Calculated properties

Task: estimate the MACE-MPA-0 (machine-learned potential) result for Ag₃SbTe₄ in I4̄2m.
Answer: softest optical mode frequency at q = 0 (negative if unstable) 28.24 1/cm

Q: What does PBEsol give for TaNbMn2 in P4/mmm (on the lattice of HfNbMn2)?
A: The softest optical mode frequency at q = 0 (negative if unstable) is 102.2 1/cm.

Q: What does PET-OMat-S (machine-learned potential) give for MoCo₂ in Immm (+3% biaxial strain in (001), no Poisson relaxation)?
A: The softest optical mode frequency at q = 0 (negative if unstable) is 112.4 1/cm.

Task: estimate the SevenNet-l3i5 (machine-learned potential) result for VTaMoRu in P4mm.
Answer: softest optical mode frequency at q = 0 (negative if unstable) 98.70 1/cm

Q: What does PBEsol give for CuTlI₄ in I4̄?
A: The softest optical mode frequency at q = 0 (negative if unstable) is 25.63 1/cm.

Task: estimate the PBEsol result for HgCdC₄N₄S₄ in I4̄ (+1.5% uniaxial deformation along [100]).
Answer: softest optical mode frequency at q = 0 (negative if unstable) 30.68 1/cm, orientationally averaged electronic relative permittivity ε_r,∞ 3.433 and long-wavelength refractive index n_∞ averaged over polarisation directions 1.853
Experiment gives unstrained HgCdC4N4S4 (I-4) a refractive index of 1.7489 (single crystal, at 656.3 nm, along c, 293 K).

Q: What does rVV10 give for VSn₂Se₄Te₂ in C2/m (remark: not the ground state)?
A: The softest optical mode frequency at q = 0 (negative if unstable) is -64.81 1/cm.

Q: What does r²SCAN give for K3AgCl4 in Cmmm?
A: The softest optical mode frequency at q = 0 (negative if unstable) is 31.52 1/cm, the orientationally averaged electronic relative permittivity ε_r,∞ is 2.617 and the long-wavelength refractive index n_∞ averaged over polarisation directions is 1.618.

Q: What does PBEsol give for RhSbSe in P2₁3 (at a pressure of 10 GPa)?
A: The softest optical mode frequency at q = 0 (negative if unstable) is 103.3 1/cm.

Q: What does r²SCAN+D3(BJ) give for NbTe₂Cl₂ in C2/m?
A: The softest optical mode frequency at q = 0 (negative if unstable) is 62.10 1/cm.

Task: estimate the r²SCAN result for Co3Si in Pm-3m (+1.5% biaxial strain in the (111) plane, other dimensions held) (remark: doubtful: the run may have ended in a false, metastable or unconverged electronic or spin state).
Answer: softest optical mode frequency at q = 0 (negative if unstable) 147.9 1/cm

Task: estimate the SevenNet-l3i5 (machine-learned potential) result for Be₂HgZnS₄ in Cm (fixed Be₂HgZnSe₄ cell).
Answer: softest optical mode frequency at q = 0 (negative if unstable) 38.24 1/cm